ωB97X-D3(BJ) run on pre-reaction complex of the gas-phase reaction Si(CH₃)₃(OCH₃) + Si(NH₂)(OSiH₃)₃ → Si(CH₃)₃(NH₂) + Si(OCH₃)(OSiH₃)₃, singlet; second reactant: a molecular model of an amino group on oxide; surface modeled: silicon oxynitride finished: r_Si–O (bond cleaved in the reaction) = 1.67 Å, silicon-oxygen bond order from Mayer analysis for the bond that the reaction breaks = 1.00, r_Si–N (bond cleaved in the reaction) = 1.69 Å, silicon-nitrogen bond order from Mayer analysis for the bond that the reaction breaks = 1.31, Si–N distance (bond formed in the reaction) = 4.14 Å, MBO of the Si–N bond that forms in the reaction = 0.00
RPBE//rev-vdW-DF2 run on Al(CH3CH(CH2)CH3)Cp adsorbed on Al/Ir-terminated IrAl(110) (remark: the same calculation in rev-vdW-DF2 missed its lab check) finished: formation energy with Al(s), CH₄(g) and H₂(g) as reference states = 8.02 eV
a collision-limit estimate on ωB97M-V//PBE0-D3(BJ) run on the gas-phase reaction Co(MeCp)(chd) → Co(chd) + MeCp, chd: 1,3-cyclohexadiene (remark: not checked against measurements; unsure, as CCSD(T) disagrees; a ground state's spin is unsure) finished: upper bound on log10(k∞/s⁻¹) at 200 °C = -23.3, upper bound on log10(k∞/s⁻¹) at 300 °C = -15.4, upper bound on log10(k∞/s⁻¹) at 400 °C = -10.0
DD-PBE0 on HSE06 geometries run on silicon-I, Fe-Ga pair (Feᵢ–Ga_Si), charge 0, spin 3/2, about C3v symmetry, nucleus: Si with 3 Si at 2.35 to 2.39 Å, 1 Ga at 2.44 Å and 1 Fe at 2.69 Å, 2.69 Å from the atom with the most spin, mean of 3 alike finished: N↑ − N↓ in the atom's Voronoi cell = 0.031 electrons